First-principles data

| Compound | Space group | Method | Remark | Enthalpy of formation [eV/atom] | measured |
|---|---|---|---|---|---|
| ZrAu2Al | P63/mmc, no. 194 | rev-vdW-DF2 | doubtful: it includes the strain energy of another functional's geometry | -0.58 | - |
| YFe2GeSi | I4mm, no. 107 | GGA-PBEsol | - | -0.65 | - |
| Fe5S4 | I4/m | r²SCAN | - | -0.39 | - |
| Sc4BiSb3S4 | I4mm, no. 107 | GGA-PBEsol | - | -1.27 | - |
| Ru5Rh3 | Amm2 | r2SCAN+SOC | - | 0.02 | - |
| NbNi5 | Cmmm, no. 65 | optB86b-vdW | doubtful: it includes the strain energy of another functional's geometry | -0.19 | - |
| Nb2Zn | I4/mmm, no. 139 | WC | - | 0.03 | - |
| ordered Cs1.5Li1.5P | R-3m, no. 166 | LDA | - | -0.50 | - |
| MoNi2Al | P4/mmm, no. 123 | HSE06 | - | -0.26 | - |
| BeGaB | F-43m, no. 216 | r2SCAN+SOC | - | 0.14 | - |
| ordered ZnSe0.2Te0.8 | R3m, no. 160 | vdW-DF3-opt2 | doubtful: it includes the strain energy of another functional's geometry | -0.44 | - |
| ordered Ag2Te0.5Se2.5 | I4/m, no. 87 | HSE06 | - | -0.02 | - |
| Cu2SnS3 | Imm2 | HSE06 | - | -0.44 | Cu2SnS3 (phase not stated): formation enthalpy -242.6 kJ/mol (298 K, EMF) |
| Sr3AsBr3 | Pm-3m | PET-OMAD-S+D3(BJ) (machine-learned potential) | - | -2.03 | - |
| CuZn2Ga | P4/mmm | vdW-DF3-opt1 | - | 0.00 | - |
| Hf2SiN | Immm, no. 71 | HSE06 | - | -0.49 | - |
| Zr3SnO8 | I-42m, no. 121 | SevenNet-0 (machine-learned potential) | - | -2.90 | - |
| RbAgAu2Se2 | C2/m, no. 12 | GGA-PBEsol | - | -0.38 | - |
| Ga2Al2TeSe5 | P1, no. 1 | PET-MAD-S 1.6+D3(BJ) (machine-learned potential) | - | -0.78 | - |
| LiGePSe | R3m, no. 160 | revTPSS | doubtful: it includes the strain energy of another functional's geometry | -0.48 | - |
| Nb6PtGa | Pm-3, no. 200 | r2SCAN+SOC | - | -0.36 | - |
| HfMoN2 | Pnnm | OFR2 | doubtful: it includes the strain energy of another functional's geometry | -1.16 | - |
| BaCaAg2Sn2 | Imm2, no. 44 | MACE-MPA-0 (machine-learned potential) | - | -0.52 | - |
| Cd2SnSiAs4 | I-4 | LDA | - | -0.08 | - |
| NaSnH | P21/m | rSCAN | doubtful: it includes the strain energy of another functional's geometry | -0.16 | - |
| HfSTe | R-3m, no. 166 | vdW-DF-cx | doubtful: it includes the strain energy of another functional's geometry | -1.34 | - |
| Cd2Mg3ZnS6 | Cm | WC | - | -1.06 | - |
| Ti2MoPd3Ge3 | Amm2, no. 38 | r2SCAN+SOC | - | -0.51 | - |
| Cd4MgS4Se | R3m | HSE06 | - | -0.93 | - |
| HgZnSe2 | R3m | MACE-MPA-0 (machine-learned potential) | - | -0.44 | - |
| CoNiCu | Imm2 | MACE-MPA-0 (machine-learned potential) | - | 0.09 | - |
| CdZrN2 | R-3m | GGA-PBEsol | - | -0.80 | - |